Computed values

formula  symmetry  system  method  remark  substitution energy [eV]
cubic boron nitride  -  B-site Hg (HgB), site fraction 1/27  DFT (PBEsol)  -  14.41
CsLi2BaBr5  P4/mmm  Br-site S (SBr) (6-fold site), site fraction 1/20  hybrid DFT (HSE06)  doubtful: it includes the strain energy of another functional's geometry  3.25
Ta4TiC5  R-3m  C-site B (BC) (site 2 of 3), site fraction 1/20  DFT (PBEsol)  -  0.11
Cu3SbS4  Pmn21  Hf substituting for Sb, 1 in 4  DFT (LDA)  doubtful: it includes the strain energy of another functional's geometry  -3.80
Ba2Pt3AuGa4  P-4m2  Pt-site Al (AlPt) (4-fold site), site fraction 1/12  DFT (r2SCAN)  doubtful  0.95
ScAg2In4  P4/mmm  In-site Ga (GaIn), site fraction 1/16  DFT (PBEsol)  -  0.02
Ta4FeP  P4/mcc  Ta-site W (WTa), site fraction 1/16  TM  doubtful: it includes the strain energy of another functional's geometry  0.46
Cd2HgS2Se  Imm2  As substituting for Se, 1 in 5  r²SCAN+D3(BJ)  doubtful: it includes the strain energy of another functional's geometry  1.89
YNiIn  P31m  Y-site Ti (TiY), site fraction 1/9  PET-MAD-S 1.6 (machine-learned potential)  -  1.11
Sc4IrPd3  P4/mmm  Pd-site Li (LiPd) (14-fold site), site fraction 1/12  MACE-MPA-0 (machine-learned potential)  -  1.73
BaNi3Ga2  P-1  Rb substituting for Ba, 1 in 4  PET-MAD-S 1.6 (machine-learned potential)  -  1.64
HfNi2Si2  I4/mmm  Ni-site Ga (GaNi), site fraction 1/10  DFT (PBEsol)  -  1.54
niobium monosulfide (NbS)  P3m1  Nb-site Sn (SnNb), site fraction 1/18  DFT (r2SCAN)  -  3.73
Ta7Se12  C2/m  Se-site P (PSe) (site 2 of 4), site fraction 1/24  HSE06+D3(BJ)  -  0.54
Hf4CN2  I-4m2  N-site B (BN) (site 1 of 2), site fraction 1/10  DFT (r2SCAN)  -  2.68
TiW6  R-3m  Ti-site Hf (HfTi), site fraction 1/4  SevenNet-0 (machine-learned potential)  -  0.58
chalcopyrite AgAlSe2  I-42d  P substituting for Al, 1 in 8  optPBE-vdW  -  3.49
GaBPSb  Cm  P-site Se (SeP) (next to 1 B), site fraction 1/6  hybrid DFT (HSE06)  doubtful: it includes the strain energy of another functional's geometry  1.23
Ti2AlC MAX phase  P6_3/mmc  Al-site Ru (RuAl), site fraction 1/8  DFT (PBEsol)  -  1.56
LuScHfO5  Cmc21  N substituting for O (site 2 of 5), 1 in 20  DFT (r2SCAN)  -  5.65
CrHfCN  P4/mmm  C-site Si (SiC), site fraction 1/8  DFT (PBEsol)  -  3.71
Sr2ZnGa3Al4  P-4m2  Ga-site Cd (CdGa) (4-fold site), site fraction 1/12  r²SCAN+SOC  -  0.50
YHOS  P2_1/m  Y-site Zr (ZrY), site fraction 1/8  GAM  doubtful: it includes the strain energy of another functional's geometry  2.53
magnesium orthovanadate (Mg3V2O8)  Cmce  Mg-site Na (Na_Mg) (site 2 of 2), site fraction 1/6  DFT (r2SCAN)  -  4.64
Na2ZnSn2S6  Fdd2  Na-site Li (LiNa), site fraction 1/8  DFT (PBEsol)  -  0.05
ordered GaP0.25Sb0.75  R3m  Sb-site Si (SiSb) (site 2 of 3), site fraction 1/12  PET-OMAD-S (machine-learned potential)  -  0.52
PtAgO2  P2/m  Ag-site Hg (HgAg) (site 2 of 2), site fraction 1/6  DFT (PBEsol)  doubtful: it relaxed to a cell whose proportions differ from the given one's by over 8%  0.35
brownmillerite dicalcium aluminate  -  Ca-site Pd (PdCa), site fraction 1/8  hybrid DFT (HSE06)  -  6.74
4H-tin disulfide  P6_3mc  Sn-site Rh (RhSn), site fraction 1/8  rev-vdW-DF2  doubtful: it includes the strain energy of another functional's geometry  0.33
Rb2LiCdF6  Fm-3m  Li-site Mg (MgLi), site fraction 1/4  DFT (LDA)  doubtful: it includes the strain energy of another functional's geometry  -5.13
Hf4TaSe10  P-1  Hf-site Nb (NbHf) (site 1 of 2), site fraction 1/8  PET-MAD-S 1.6 (machine-learned potential)  doubtful: it includes the strain energy of another functional's geometry  2.09
Zr5Si4  P63/mcm  As substituting for Si (13-fold site), 1 in 16  r²SCAN+SOC  doubtful: it includes the strain energy of another functional's geometry  -0.89